First-principles data

Ti4Rh7Ge6 (titanium rhodium germanide) in Im-3m, #229
functional: r2SCAN
B_0: 193 GPa

GaCu2LaSr2O7 in Ima2, #46
functional: HSE06
calculated E_g (direct): 3.15 eV

C9H20N4 in Cmc2_1, #36
functional: r2SCAN+rVV10
electron effective mass m*: 3.20 m₀

K6ICl5 in C2/m, #12
functional: r2SCAN
band gap E_g neglecting spin-orbit coupling (r2SCAN): 5.16 eV